DFT results

Rb2PbNpO6 (Fm-3m) by r2SCAN shifted to the HSE06 gap → refractive index extrapolated to infinite wavelength 2.24, ion-clamped dielectric constant 5.04, n at 589 nm 2.38, E_onset (direct absorption, α = 1/μm) 2.94 eV, calculated absorption edge offset above Eg 0.49 eV, E_onset (direct absorption, α = 10/μm) 3.22 eV
monoclinic Cs6ICl5 (C2/m, No. 12) by r2SCAN+rVV10 shifted to the HSE06 gap → refractive index extrapolated to infinite wavelength 1.61, ion-clamped dielectric constant 2.59, n at 589 nm 1.63, long-wavelength Δn 0.001, birefringence (λ = 589 nm) 0.001, Abbe's number 40
monoclinic PuHgBr6 (C2/m, No. 12) by r2SCAN+rVV10 shifted to the HSE06 gap → refractive index extrapolated to infinite wavelength 2.21, ion-clamped dielectric constant 4.88, n at 589 nm 2.43, long-wavelength Δn 0.148, birefringence (λ = 589 nm) 0.252, E_onset (direct absorption, α = 1/μm) 1.78 eV
tetragonal NiCuCs2Cl6 (I4/mmm, No. 139) by r2SCAN+U+rVV10 shifted to the HSE06 gap → refractive index extrapolated to infinite wavelength 1.99, ion-clamped dielectric constant 3.96, n at 589 nm 2.16, long-wavelength Δn 0.207, birefringence (λ = 589 nm) 0.357, E_onset (direct absorption, α = 1/μm) 2.71 eV
triclinic C19H14Cl2N2O (P-1, No. 2) by r2SCAN+rVV10 shifted to the HSE06 gap → refractive index extrapolated to infinite wavelength 1.93, ion-clamped dielectric constant 3.73, n at 589 nm 2.10, long-wavelength Δn 0.475, birefringence (λ = 589 nm) 0.745, E_onset (direct absorption, α = 1/μm) 2.60 eV
triclinic C10H8CdClN3S (P-1, No. 2) by r2SCAN+rVV10 shifted to the HSE06 gap → refractive index extrapolated to infinite wavelength 1.89, ion-clamped dielectric constant 3.57, n at 589 nm 1.96, long-wavelength Δn 0.363, birefringence (λ = 589 nm) 0.427, Abbe's number 17
monoclinic Ni(H2PO4)2·2H2O (P2_1/c, No. 14) by r2SCAN+U+rVV10 shifted to the HSE06 gap → refractive index extrapolated to infinite wavelength 1.58, ion-clamped dielectric constant 2.50, n at 589 nm 1.59, long-wavelength Δn 0.048, birefringence (λ = 589 nm) 0.050, Abbe's number 79
triclinic C11H17FN8O3 (P-1, No. 2) by r2SCAN+rVV10 shifted to the HSE06 gap → refractive index extrapolated to infinite wavelength 1.73, ion-clamped dielectric constant 2.99, n at 589 nm 1.77, long-wavelength Δn 0.416, birefringence (λ = 589 nm) 0.463, Abbe's number 24